DFT results

According to PBE+U, EuRu2BP (Cmcm) has a formation energy of -0.44 eV per atom.

According to SevenNet-l3i5 (machine-learned potential), TiNb2CN2 (P3m1) has a formation energy of -1.02 eV per atom.

At the PBE+D3(BJ) level, ordered TiReSe3.5Te0.5 (Pm) shows a formation energy of -0.56 eV per atom.

According to SevenNet-l3i5 (machine-learned potential), Sr2H2ClBr (P4mm) has a formation energy of -1.50 eV per atom.

According to MACE-MPA-0 (machine-learned potential), Sc2BiO4I (P4/mmm) has a formation energy of -2.46 eV per atom.

At the SevenNet-l3i5 (machine-learned potential) level, Hg7S6Se (R3m) shows a formation energy of -0.15 eV per atom.

According to PET-MAD-S 1.6+D3(BJ) (machine-learned potential), BiSbS3 (Cm) has a formation energy of -0.41 eV per atom.

At the GGA-PBE level, LaAlO3 (lanthanum aluminum oxide) (P3m1) (remark: doubtful: it includes the strain energy of another functional's geometry) shows a formation energy of -2.70 eV per atom. Experiment gives La2Al2O6 (R-3c) a formation enthalpy of -3588 kJ/mol (298 K).

At the PBE+U level, Eu2Pt6As3 (I41/amd) shows a formation energy of -0.69 eV per atom.

According to SevenNet-0+D3(BJ) (machine-learned potential), fluorite titania has a formation energy of -2.95 eV per atom. In the lab, TiO2 (tetragonal (γ)) shows a formation enthalpy of -944 kJ/mol (298 K).

At the SCAN level, Ti2VTa2C5 (R-3m) (remark: doubtful: it includes the strain energy of another functional's geometry) shows a formation energy of -0.79 eV per atom.

At the rev-vdW-DF2 level, SrSn3O4 (Cm) shows a formation energy of -1.69 eV per atom.

At the RPBE level, HfSiC2 (P3m1) shows a formation energy of -0.15 eV per atom.

At the SCAN level, PbSi2N4 (Cc) (remark: doubtful: it includes the strain energy of another functional's geometry) shows a formation energy of -0.28 eV per atom.

At the vdW-DF-cx level, VPtTe4 (P2/m) (remark: doubtful: it includes the strain energy of another functional's geometry) shows a formation energy of -0.25 eV per atom.

According to vdW-DF-cx, merenskyite (palladium ditelluride) (remark: doubtful: it includes the strain energy of another functional's geometry) has a formation energy of -0.27 eV per atom. As measured, it has a formation enthalpy of -75.75 kJ/mol (298.15 K, solution calorimetry).